First-principles data

Y2PtGa2 in C2/m, (010) surface, 4.3 Å film; HSE06 hybrid DFT; electronic density of states near the Fermi level (within about 0.2 eV) 0.677 states/eV per atom
TiRhCoZn in F-43m, (110) surface, 6.2 Å film; HSE06 hybrid DFT; electronic density of states near the Fermi level (within about 0.2 eV) 0.575 states/eV per atom
ScGeTe, (100)-oriented slab, around 10 Å in thickness, indices relative to the ordered structure's axes, outermost Te exchanged for S; DFT (PBEsol); electronic density of states near the Fermi level (within about 0.2 eV) 0.330 states/eV per atom
Ir₄Co₅, (110)-oriented slab, ~11 Å thick ({100} of the parent cubic lattice); HSE06 hybrid DFT; electronic density of states near the Fermi level (within about 0.2 eV) 0.466 states/eV per atom; spin polarization P close to the Fermi level -2.38 %; maximum local spin moment 2.231 Bohr magnetons
Ti₃InN(100) in C2/m, No. 12, 8.9-Å-thick slab; DFT (PBEsol); electronic density of states near the Fermi level (within about 0.2 eV) 0.959 states/eV per atom
Sc2HfIr3 in P4/mmm; DFT (PBEsol); electronic density of states near the Fermi level (within about 0.2 eV) 0.372 states/eV per atom
TiW(110) in Cmme, No. 67, 7.7-Å-thick slab; LDA (VWN); electronic density of states near the Fermi level (within about 0.2 eV) 1.347 states/eV per atom
Fe₈Zn(110) in I4/mmm, No. 139, 11.9-Å-thick slab; DFT (PBEsol); electronic density of states near the Fermi level (within about 0.2 eV) 1.169 states/eV per atom; spin polarization P close to the Fermi level -22.62 %; maximum local spin moment 2.599 Bohr magnetons
Fe2Ge, (110) film, about 11 Å thick, with Ru for the outermost Fe; DFT-LDA; electronic density of states near the Fermi level (within about 0.2 eV) 0.950 states/eV per atom; spin polarization P close to the Fermi level -11.10 %; maximum local spin moment 2.082 Bohr magnetons
LaBi₃ in I4/mmm, No. 139; TM; electronic density of states near the Fermi level (within about 0.2 eV) 0.706 states/eV per atom; Fermi-surface average of v_F 6.767 10⁵ m/s
NbAu2 in P6/mmm, (11-20) surface, 11.6 Å film; HISS; electronic density of states near the Fermi level (within about 0.2 eV) 0.711 states/eV per atom
Pt₈Ge(100) in I4/mmm, No. 139, 12.4-Å-thick slab; DFT (PBEsol); electronic density of states near the Fermi level (within about 0.2 eV) 1.057 states/eV per atom
Co₃Si in Cmcm, No. 63; BEEF-vdW; electronic density of states near the Fermi level (within about 0.2 eV) 0.625 states/eV per atom; spin polarization P close to the Fermi level -30.37 %; maximum local spin moment 1.587 Bohr magnetons
Ti5VRh6 in Immm, (001) surface, 12.1 Å film; r²SCAN+D3(BJ); electronic density of states near the Fermi level (within about 0.2 eV) 0.780 states/eV per atom
orthorhombic tungsten diphosphide(100), 4.7-Å-thick slab; DFT (PBEsol) (remark: doubtful); electronic density of states near the Fermi level (within about 0.2 eV) 0.618 states/eV per atom
NaMoF₆(001) in Fm-3m, No. 225, 12.6-Å-thick slab; r2SCAN meta-GGA; electronic density of states near the Fermi level (within about 0.2 eV) 0.370 states/eV per atom; spin polarization P close to the Fermi level 100 %; maximum local spin moment 0.674 Bohr magnetons
Fe₃Co₂Pd in P4/mmm, No. 123; r2SCAN meta-GGA; electronic density of states near the Fermi level (within about 0.2 eV) 0.424 states/eV per atom; spin polarization P close to the Fermi level -42.31 %; maximum local spin moment 3.209 Bohr magnetons
Ca₃Mg₂Zn₂, (100)-oriented slab, around 11 Å in thickness, indices relative to the ordered structure's axes, outermost Mg exchanged for Al; r2SCAN meta-GGA; electronic density of states near the Fermi level (within about 0.2 eV) 0.692 states/eV per atom
Ni₃GeSi(11-20) in P-6m2, No. 187, 9.5-Å-thick slab; vdW-DF; electronic density of states near the Fermi level (within about 0.2 eV) 0.593 states/eV per atom
BaNi₂Si(10-10) in R-3m, No. 166, 11.6-Å-thick slab; r²SCAN+rVV10; electronic density of states near the Fermi level (within about 0.2 eV) 0.661 states/eV per atom
TiRuRhIn(110) in F-43m, No. 216, 8.8-Å-thick slab; N12; electronic density of states near the Fermi level (within about 0.2 eV) 0.580 states/eV per atom
Hf₃RhCo₂Al₃, (10-10)-oriented slab, around 12 Å in thickness, indices relative to the ordered structure's axes, outermost Hf exchanged for Ti; HSE06 hybrid DFT; electronic density of states near the Fermi level (within about 0.2 eV) 0.495 states/eV per atom
Ti₂NiAs(010) in P2₁/m, No. 11, 5.4-Å-thick slab; SG4; electronic density of states near the Fermi level (within about 0.2 eV) 1.331 states/eV per atom
Zr₂GaC(11-20) in R-3m, No. 166, 4.9-Å-thick slab; DFT (PBEsol); electronic density of states near the Fermi level (within about 0.2 eV) 0.749 states/eV per atom
Sr5Ga2 in C2/c, (001) surface, 12.1 Å film; HSE06 hybrid DFT; electronic density of states near the Fermi level (within about 0.2 eV) 0.859 states/eV per atom
YZrGe in P4/nmm, No. 129; r²SCAN+SOC; electronic density of states near the Fermi level (within about 0.2 eV) 0.679 states/eV per atom
TiRhAs in P-62m; DFT (PBEsol); electronic density of states near the Fermi level (within about 0.2 eV) 0.608 states/eV per atom; VRH shear modulus G 80.15 GPa; Hill-averaged Young's modulus 211.9 GPa; C11 310.9 GPa; C12 153.3 GPa; C13 146.2 GPa
ScRhCuAl in F-43m, (110) surface, 13.1 Å film; DFT-LDA; electronic density of states near the Fermi level (within about 0.2 eV) 0.606 states/eV per atom
Y₆P₅As(010) in C2/m, No. 12, 6.0-Å-thick slab; HSEsol; electronic density of states near the Fermi level (within about 0.2 eV) 0.243 states/eV per atom
Ag₂In₃Bi(110) in Fmm2, No. 42, 4.9-Å-thick slab; HSE06 hybrid DFT; electronic density of states near the Fermi level (within about 0.2 eV) 0.343 states/eV per atom
MgZr₃N₄ in I4/mmm, No. 139; vdW-DF-cx; electronic density of states near the Fermi level (within about 0.2 eV) 0.221 states/eV per atom
CuInSn in P4/nmm; N12; electronic density of states near the Fermi level (within about 0.2 eV) 0.387 states/eV per atom